Calculated properties

compound	symmetry	case	theory	remark	formation enthalpy [eV]
cesium rubidium silver fluoride (Cs2RbAgF6)	Fm-3m	neutral vacant Ag site, 40-atom host supercell, chemical potentials taken from the elemental phases	MACE-MPA-0 (machine-learned potential)	-	5.9
Ga2Al3P4As	Cm	neutral Ga on the P site (site 3 of 4), 30-atom host supercell, chemical potentials taken from the elemental phases	PBEsol	-	3.5
Al2Cu intermetallic	P-3m1	neutral Cu on the Al site, Cu-rich limit, 27-atom supercell	PBE	-	-0.1
2H-MoTe2	P63/mmc	neutral Te vacancy, 24-atom cell, Te-rich	rev-vdW-DF2	-	2.9
scandium aluminum nitride (Sc3Al2N5)	C2/m	neutral Al on the Sc site (site 1 of 2), 30-atom host supercell, chemical potentials taken from the elemental phases	PBE+D2	doubtful: it includes the strain energy of another functional's geometry	1.4
GeSi7	I-42m	neutral vacant Si site (site 1 of 3), Ge-rich limit, 32-atom supercell	PBEsol	doubtful: it includes the strain energy of another functional's geometry	3.5
indium gallium arsenide (InGaAs2)	Pm	neutral As self-interstitial, 32-atom host supercell, chemical potentials taken from the elemental phases	LDA	doubtful: it includes the strain energy of another functional's geometry	2.1
ScSbSeTe2	-	neutral Te-on-Se antisite in a sheet, 35-atom cell, from the pure elements	r2SCAN+rVV10	doubtful: it includes the strain energy of another functional's geometry	0.2